Calculated properties

When an N atom (in a molecule with no bond to the surface; bonded to H and 2 C) of intact adsorbed imidazole on amorphous SiO$_{2}$ with 4.1 OH groups/nm² (coverage 0.69 per nm²) is calculated with r2SCAN+rVV10 (remark: one small patch, and a learned potential made the glass; the surface is metastable, as it has a lower form), the N-H bond distance is 1.01 Å, the shortest N–C bond length is 1.35 Å, the maximum N–C bond length is 1.37 Å and the z coordinate relative to the highest non-hydrogen atom of the slab without adsorbate is -0.7 Å.